| Compound | Space group | System | Theory | Remark | Mean electron mass [m_e] |
|---|---|---|---|---|---|
| GaAgSeS | I2$_{1}$2$_{1}$2$_{1}$ | -2% biaxial strain in the (001) plane | r2SCAN | - | 0.14 |
| perovskite KZnF3 | Pm-3m | +1% uniaxial strain along [001] | rSCAN | - | 0.46 |
| SnPI | Cm | +3.38% shear strain between [010] and [001] | PBEsol | doubtful: the k-points may have missed a band edge, or a crossing of bands | 0.23 |
| KO$_{3}$Br | R3m | - | r2SCAN | - | 0.83 |
| Al$_{2}$GaN$_{3}$ | P6$_{3}$mc | - | PBE | - | 0.28 |
| Al$_{7}$GaAs$_{4}$Sb$_{4}$ | Cm | +1.5% biaxial strain in the (100) plane | PBEsol | - | 0.10 |
| CdZn6O7 | Imm2 | +0.8% biaxial strain in the (010) plane | PBEsol | - | 0.07 |
| Ti$_{2}$CuYO$_{6}$ | Pmn2$_{1}$ | - | PBEsol | doubtful | 2.45 |